DFT results

germanium-I, substitutional Ta atom, total magnetic moment 1 μB for q = 0 and 2 μB for q = -1 by DD-r2SCAN (remark: such barriers missed their lab check, and real ones can be far lower) -> classical capture barrier from the configuration-coordinate curves (electron capture at charge 0) 1.59 eV, Marcus capture barrier (electron capture at charge 0) 1.57 eV, Marcus capture barrier (hole capture at charge -1) 0.39 eV
hydroxylated m-HfO₂(1̄11) with terminal and bridging OH coverages of 2.3 and 2.3 nm⁻², C atom (in CH3O; bonded to 3 H and O) of reacted SiMe3(OMe) (split into C3H9Si (on O) and CH3O (on Hf)), surface coverage 0.76 nm⁻² by r2SCAN on r2SCAN+rVV10 geometries (remark: other products may be lower) -> Bader charge of C (ground state) 0.54 e, Bader charge of C (with the core hole, counting its charge) -0.58 e, adsorbate's gain of Bader electrons with the core hole (which overstates the charge transfer) 0.16
H at the coincidence interface of Cu(111) with N-terminated WC-type TaN(0001), one solute atom per 0.66 nm², matched at 4:3 surface cells, rotated by 30°, TaN strained by -0.6% and -0.6% by DFT (PBEsol) (remark: not checked against measurements; an idealized interface, with no sites tried inside the TaN) -> segregation energy from an interstitial site in bulk Cu (negative if bound) (most stable site) 0.06 eV
the gas-phase dissociative ionization e⁻ + Zr(OiPr)3 → Zr(OiPr)2⁺ + OiPr + 2 e⁻ by ωB97M-V//ωB97X-D3(BJ) (remark: not checked against measurements) -> thermochemical threshold energy at 0 K 10.77 eV
hafnium nitride in Fm3̄m, Zn diffusion via vacancies, substitutional on the N site, paired with V_N by optB86b-vdW on r2SCAN geometries (remark: the same calculation in r2SCAN missed its lab check) -> activation energy of diffusion at a fixed vacancy concentration 3.20 eV
ZrO₂ with the monoclinic P21/c structure, Ca acceptors on 3.12% of the cation sublattice, O-site vacancies (1.56%) providing charge compensation, epitaxially strained to the (001) plane of the polar phase at -2% biaxial strain, in its own lowest-energy orientation, single Zr₃₁CaO₆₃ SQS by HSE06 on r2SCAN+rVV10 geometries (remark: not checked against measurements) -> highest filled level relative to the polar Pca21 film's (aligned at the anions) -0.12 eV, lowest empty level relative to the polar Pca21 film's (aligned at the anions) 0.08 eV
loss of one H from BH₂OC(CF₃)(CHC(CF₃)(O))* to form BHOC(CF₃)(CHC(CF₃)(O))* and H* on rhodium (211) by r2SCAN+rVV10//rev-vdW-DF2 (remark: the same calculation in rev-vdW-DF2 missed its lab check; the slab's lower magnetic state isn't used) -> activation barrier from the adsorbed reactant 0.24 eV, energy of the transition state relative to the gas-phase reactant -3.45 eV
a free-standing (101) film of 2 cation layers cut from rutile (P42/mnm) TiO2, bare by HSE06 on r2SCAN+rVV10 geometries (remark: not checked against measurements; the k-mesh can miss a band edge) -> ionisation energy (mean of both faces) 7.98 eV, electron affinity (mean of both faces) 3.92 eV, theoretical band gap (counting any surface states) 4.05 eV
gaseous RhMe(CO)3, name: tricarbonyl(methyl)rhodium by ωB97M-V//ωB97X-D3(BJ) -> ground-state spin multiplicity 1
zincblende indium phosphide, C-on-P substitution complexed with the H interstitial, charge 0, C3v symmetry, local vibrational mode: the 2nd highest of 4, a bend or wag of H across its bond to C, 2-fold degenerate by HSE06 at r2SCAN's lattice -> harmonic wavenumber (64-site cell, one k-point) 706 cm-1
Si(OH)₃-CH₂OH (solvent: water), before the bond indicated by the dash is attacked by B3LYP-D4/C-PCM -> Si-C distance (bond to the leaving group) 1.866 Å
CH₃NH₂* → CH₃* + NH₂* on Ni/Si-terminated NiSi(111) by r2SCAN+rVV10//rev-vdW-DF2 (remark: the same calculation in rev-vdW-DF2 missed its lab check) -> activation barrier from the adsorbed reactant 1.70 eV, energy of the transition state relative to the gas-phase reactant 0.00 eV